DFT results

amorphous phase of LaAlO3, reaction Al-O + CH3OH → Al-OCH3 + H-O of one molecule with one Al-O bond, at one 1.78 Å bond picked for a low transition state and for a low product, with the attacked Al bonded to 4 O, and the leaving O to 3 Al and 1 La at angles of 91°, 92° and 175° to the bond, at the transition state
functional: r2SCAN+rVV10
remark: a learned potential made the glass; other bonds change too; the attacked bond doesn't fully break
Bader charge of the attacked Al: 2.49 e
Bader charge of the leaving O: -1.60 e
Bader charge of the molecule's O: -1.30 e
Bader charge of the transferred H: 0.63 e